Computed values

We ran WC on a neutral Na vacancy (VNa) in Na₂CsH₂F (Immm, #71) (simulation box of 30 atoms) (remark: doubtful: the moment doesn't fit the electron count, so bands are partly filled on this k-mesh) and found that its net spin moment of the cell is 0.724 μB and its largest spin moment on one atom is 0.027 μB.
We ran r2SCAN on Ta at the Ti position (TaTi) in TiCaGeO₅ (C2/c, #15) (on 1 of 4 sublattice sites) and found that its net spin moment of the cell is 1 μB and its largest spin moment on one atom is 0.368 μB.
We ran OFR2 on W at the Si position (WSi) (4-fold site) in BaSi₄O₉ (P6̄c2, #188) (on 1 of 8 sublattice sites) and found that its net spin moment of the cell is 2 μB and its largest spin moment on one atom is 1.508 μB.
We ran r2SCAN on a neutral Al vacancy (VAl) (site 3 of 3) in ordered Sc₀.₃₇₅Ga₀.₂₅Al₀.₃₇₅N (P3m1, #156) (simulation box of 64 atoms) and found that its net spin moment of the cell is 3 μB and its largest spin moment on one atom is 0.626 μB.
When Ga at the Si position (GaSi) in Zn₂SiO₄-V (Imma, #74) (on 1 of 4 sublattice sites) is calculated with r2SCAN (remark: doubtful), the net spin moment of the cell is 0.500 μB and the largest spin moment on one atom is 0.091 μB.
We ran r2SCAN on Hf substituting for V in Mg3V2O8 (Cmce) (1 in 4) and found that its net spin moment of the cell is 1 μB and its largest spin moment on one atom is 0.331 μB.
We ran AM05 on a neutral B vacancy (VB) in SrBa₂B₂O₆ (C2/m, #12) (simulation box of 33 atoms) and found that its net spin moment of the cell is 3 μB and its largest spin moment on one atom is 1.029 μB.
When Pb at the vanadium position (Pb_V) (4-fold site) in β-V₂O₅ (on 1 of 8 sublattice sites) is calculated with LDA, the net spin moment of the cell is 0.999 μB and the largest spin moment on one atom is 0.493 μB.
When Nb at the Si position (NbSi) (site 1 of 2) in SiO₂ (C2/c, #15) (on 1 of 18 sublattice sites) is calculated with r2SCAN, the net spin moment of the cell is 1 μB and the largest spin moment on one atom is 0.470 μB.
When Mo at the Si position (MoSi) in cubic perovskite SrSiO₃ (on 1 of 8 sublattice sites) is calculated with r2SCAN, the net spin moment of the cell is 2 μB.
When Si at the N position (SiN) (site 6 of 8) in ordered Sc₀.₅Ga₀.₁₂₅Al₀.₃₇₅N (Cm, #8) (on 1 of 24 sublattice sites) is calculated with PBEsol (remark: doubtful: the moment doesn't fit the electron count, so bands are partly filled on this k-mesh), the net spin moment of the cell is 0.778 μB and the largest spin moment on one atom is 0.046 μB.
When a neutral O self-interstitial (Oᵢ) in IrLaSbO₆ (P312, #149) (simulation box of 27 atoms) is calculated with HSE12s, the net spin moment of the cell is 3 μB and the largest spin moment on one atom is 0.730 μB.
We ran SCAN+rVV10 on Pt at the W position (PtW) in WO₃ (Pm3̄m, #221) (25% Pt-doped) and found that its net spin moment of the cell is 2 μB and its largest spin moment on one atom is 0.555 μB.
We ran TASK on Cd at the Tl position (CdTl) (next to 3 F and 3 O) in Tl₃TeO₃F₃ (R3, #146) (on 1 of 9 sublattice sites) and found that its net spin moment of the cell is 1 μB and its largest spin moment on one atom is 0.251 μB.
When N at the O position (NO) in In₂BaO₄ (I4₁/amd, #141) (on 1 of 16 sublattice sites) is calculated with r2SCAN, the net spin moment of the cell is 0.999 μB and the largest spin moment on one atom is 0.582 μB.
When a neutral Al vacancy (VAl) in Al₂Se₃ (I4₁md, #109) (simulation box of 30 atoms) is calculated with HSE06 (remark: doubtful), the net spin moment of the cell is 0.000 μB and the largest spin moment on one atom is 0.000 μB.
When Cl at the Te position (ClTe) in SnZnAg₂S₃Te (P1, #1) (on 1 of 5 sublattice sites) is calculated with PBEsol (remark: doubtful: the moment doesn't fit the electron count, so bands are partly filled on this k-mesh), the net spin moment of the cell is 0.722 μB and the largest spin moment on one atom is 0.087 μB.
When Fe at the Si position (FeSi) in akimotoite (MgSiO₃) (R3̄, #148) (7.14% Fe-doped) is calculated with HSE06, the net spin moment of the cell is 2 μB and the largest spin moment on one atom is 2.057 μB.
When C at the N position (CN) (site 1 of 3) in AlGa₂N₃ (P4̄m2, #115) (on 1 of 24 sublattice sites) is calculated with MS-PBEl (remark: doubtful), the net spin moment of the cell is 0.333 μB and the largest spin moment on one atom is 0.095 μB.
When a neutral Sb vacancy (VSb) (site 3 of 3) in Al₅GaAs₃Sb₃ (Cm, #8) (simulation box of 24 atoms) is calculated with PBEsol (remark: doubtful: it relaxed to a cell whose proportions differ from the given one's by over 8%), the net spin moment of the cell is 0.332 μB and the largest spin moment on one atom is 0.032 μB.
When Cd at the Al position (CdAl) (site 1 of 2) in TaAlBa₂O₆ (R3̄m, #166) (on 1 of 4 sublattice sites) is calculated with HISS, the net spin moment of the cell is 1 μB.
We ran LDA on Cr at the Cd position (CrCd) in cubic CdS (F4̄3m, #216) (on 1 of 16 sublattice sites) and found that its net spin moment of the cell is 4 μB and its largest spin moment on one atom is 3.533 μB.
When a neutral Ni vacancy (VNi) (site 3 of 7) in Ni₁₄PdCo (Amm2, #38) (simulation box of 48 atoms) is calculated with r2SCAN (remark: doubtful), the net spin moment of the cell is 37.02 μB.
We ran mBEEF on I substituting for Te in RbK2TeH (P4/mmm) (1 in 8) (remark: doubtful) and found that its net spin moment of the cell is 0.500 μB and its largest spin moment on one atom is 0.005 μB.